First-principles data

crystal & system & functional & remark & transition-state energy referenced to the reactants at infinite separation [eV] & activation energy E_a referenced to the adsorbed state [eV] \\
\hline
clean tungsten (110) surface & reaction [C4H10O3P]H* + Ru(EtCp)2 → [C4H10O3P]Ru(EtCp)* + EtCpH (Ru(EtCp)2 = bis(ethylcyclopentadienyl)ruthenium) at a full inhibitor layer of butylphosphonic acid (bound by BuPO3H2 → PC4H10O3* + ½ H2; 5.4 per nm²), surface cell area 1.48 nm² & optB88-vdW//r2SCAN+rVV10 & not checked against measurements; from a constrained structure, not a true saddle & 6.45 & 7.20 \\
OH-terminated amorphous Al2O3 (7.2 OH nm⁻²) & reaction [C4H10N]* + MoO2Cl2 → Cl* + [C4H10N]MoO2Cl* at a full inhibitor layer of butylamine (bound by BuNH2 + OH* → C4H10N* + H2O; 3.6 per nm²), less one molecule per cell,, surface cell area 1.11 nm² & HSE06-D3(BJ)//r2SCAN+rVV10 & not checked against measurements; an unconfirmed saddle; one patch of a glass that a learned potential made; other bonds change too; the slab has a lower form & -0.13 & 1.20 \\